{"compound": "rhombohedral SnCdSeS", "space_group": "R3m, no. 160", "system": "1/1 SL", "method": "PET-OMat-S (machine-learned potential)", "formation energy [eV atom⁻¹]": -0.45}
{"compound": "Cs2Ca2Br3Cl3", "space_group": "P-3m1", "system": "2 + 2 superlattice", "method": "DFT-PBE", "formation energy [eV atom⁻¹]": -2.17}
{"compound": "BaCaZrNbO6", "space_group": "Amm2", "system": "2 + 2 superlattice", "method": "DFT-r2SCAN", "formation energy [eV atom⁻¹]": -3.32}
{"compound": "WS₂ (tungsten(IV) sulfide)", "system": "nanosheet", "method": "PBE+D3(BJ)", "formation energy [eV atom⁻¹]": -0.86}
{"compound": "orthorhombic Pd₂Fe₂CoPtNi₂", "space_group": "Pmmm, no. 47", "system": "1/1 SL", "method": "DFT-PBE", "formation energy [eV atom⁻¹]": -0.08}
{"compound": "trigonal HfTiNbN₃", "space_group": "P3m1, no. 156", "method": "PET-OMAD-S (machine-learned potential)", "formation energy [eV atom⁻¹]": -1.69}
{"compound": "tetragonal In₂GaSb₃", "space_group": "I4̄m2, no. 119", "method": "DFT-r2SCAN", "formation energy [eV atom⁻¹]": -0.22}
{"compound": "GeSb₂Se₄", "system": "nanosheet", "method": "SevenNet-0 (machine-learned potential)", "remark": "doubtful: it includes the strain energy of another functional's geometry", "formation energy [eV atom⁻¹]": -0.25}
{"compound": "hexagonal TaWSe₄", "space_group": "P6̄m2, no. 187", "method": "DFT (LDA)", "remark": "doubtful: it includes the strain energy of another functional's geometry", "formation energy [eV atom⁻¹]": -0.70}
{"compound": "cubic AlFe₂", "space_group": "Fd3̄m, no. 227", "method": "DFT-PBE", "remark": "doubtful: it includes the strain energy of another functional's geometry", "formation energy [eV atom⁻¹]": -0.06}
{"compound": "trigonal In₃GaTeSeS₂", "space_group": "P3m1, no. 156", "system": "2/2 SL", "method": "PET-OMat-S+D3(BJ) (machine-learned potential)", "formation energy [eV atom⁻¹]": -0.48}
{"compound": "orthorhombic Cd₂Zn₂S₃Te", "space_group": "Pmm2, no. 25", "method": "PBE+D3(BJ)", "remark": "doubtful: it includes the strain energy of another functional's geometry", "formation energy [eV atom⁻¹]": -0.61}